CoTaTe2 [P21/c] was studied in r²SCAN+rVV10, where its E_form equals -0.3 eV/atom. Within r2SCAN, Ir3Si2 [P-3m1] is found to have a density of states at the Fermi energy including spin-orbit interaction of 0.19 per eV per atom and a binding energy per atom relative to free atoms (SOC included) of 6.34 eV/atom. trigonal KZnCrCl6 [No. 163] was studied in r²SCAN+U+rVV10, where its effective mass of electrons in the (001) plane equals 16 m_0. Within r2SCAN, monoclinic Sc6As2Te3Se [No. 12] is found to have a stiffness matrix element C11 of 168 GPa, a stiffness matrix element C12 of 28.1 GPa, a stiffness matrix element C13 of 35.1 GPa, a stiffness matrix element C22 of 140 GPa, a stiffness matrix element C23 of 62.1 GPa and a stiffness matrix element C33 of 133 GPa.